Simulation summary

Ti$_{2}$NbGe$_{6}$, (001)-cut slab, about 14 Å thick ({0001} on the underlying hexagonal axes), with Mo for the outermost Ti by HSE => calculated VBM–CBM gap 0.00 eV
Sc$_{3}$Zn$_{2}$Ga (P4/mmm), (1 1 0) facet, 9.3 Å film by r²SCAN => calculated VBM–CBM gap 0.00 eV
Co$_{6}$Ga$_{4}$SnGe$_{3}$ (C2) by r²SCAN => calculated VBM–CBM gap 0.00 eV
Ga$_{4}$SeS$_{3}$Te$_{2}$ (Cm) by DD-PBE0 => calculated VBM–CBM gap 2.93 eV
Ca$_{3}$Ag$_{2}$Zn (P4/mmm), (1 0 1) facet, 3.4 Å film by HSE => calculated VBM–CBM gap 0.00 eV
Cs$_{5}$CuSb$_{2}$ (R-3m) by HSE => calculated VBM–CBM gap 1.40 eV
BaCa3Pd2O6 (C2) by r²SCAN => calculated VBM–CBM gap 0.78 eV
NaCaTa$_{2}$N$_{4}$ (P2/m) by HSE => calculated VBM–CBM gap 0.00 eV
TiSiSb, (100) film, about 9 Å thick (on the ordered crystal's own axes), with V for the outermost Ti by HSE => calculated VBM–CBM gap 0.00 eV
SnCl2 (C2/m) by DFT-LDA => calculated VBM–CBM gap 1.68 eV [measured: SnCl2 (Pnma): band gap 3.9 eV]
LaCuIn$_{3}$ (I4mm), (1 0 0) facet, 6.8 Å film by WC => calculated VBM–CBM gap 0.00 eV
HfSbTe (Immm), (1 0 0) facet, 3.8 Å film by TM => calculated VBM–CBM gap 0.39 eV
YScCu, (110)-cut slab, about 12 Å thick (on the ordered crystal's own axes), with Ag for the outermost Cu by HSE => calculated VBM–CBM gap 0.00 eV
MgZn$_{3}$C$_{4}$N$_{8}$ (R-3m) by evGW0@r2SCAN => calculated VBM–CBM gap 4.27 eV
WPd$_{4}$ (I4/m), (0 0 1) facet, 7.6 Å film by HISS+SOC => calculated VBM–CBM gap 0.00 eV
Be$_{4}$Hg$_{2}$Zn$_{2}$Te$_{5}$Se$_{3}$ (Cm) by GGA-PBEsol => calculated VBM–CBM gap 0.54 eV